crystal & case & theory & remark & activation barrier (from the adsorbed state) [eV] & transition-state energy (relative to the separated reactants) [eV] & reverse barrier (from the adsorbed products) [eV] & overall barrier (largest rise from any state to a later one, desorption included) [eV] \\
\hline
α-cristobalite SiO2(101) with 4.9 single silanols per nm² & reaction O-Ge(OEt)3* + Te(SiMe3)2 → O-Ge(OEt)2(Te(SiMe3))* + SiMe3(OEt) (ligand swap with a co-reactant; following O-H* + Ge(OEt)4 → O-Ge(OEt)3* + EtOH; the grafted Ge is bonded to one O of the surface), 1.63 nm² cell & HSE06-D3(BJ)//r²SCAN+rVV10 with a ωB97M-V cluster correction & not checked against measurements & 1.57 & 0.80 & 2.30 & 1.57 \\